4H-silicon carbide (No. 186), Be_Si-Be_Si pair, 4H polytype, charge -1, spin 1/2, on the hexagonal site of Si and the hexagonal site of Si, about C1 symmetry, nucleus: C with 1 Be at 1.80 Å and 3 Si at 1.84 to 1.86 Å, 3.21 Å from the atom with the most spin / PBEsol on HSE06 geometries / isotropic ¹³C hyperfine coupling constant: 9.80 MHz / dipolar part of the ¹³C hyperfine interaction, (A∥ − A_iso)/2: 6.68 MHz / spin-up minus spin-down electron count in the atom's Voronoi cell: 0.064 electrons
cubic diamond (carbon), Ge_C-Mg_C pair, charge -1, spin 1/2, about Cs symmetry, nucleus: C with 4 C at 1.51 to 1.55 Å, 4.37 Å from the atom with the most spin, mean of 2 alike / HSE06 / isotropic ¹³C hyperfine coupling constant: 15.7 MHz / dipolar part of the ¹³C hyperfine interaction, (A∥ − A_iso)/2: 1.21 MHz / spin-up minus spin-down electron count in the atom's Voronoi cell: 0.013 electrons / site-projected net spin of s character (PAW sphere): 0.002 electrons / PAW-sphere p spin population of the atom: 0.004 electrons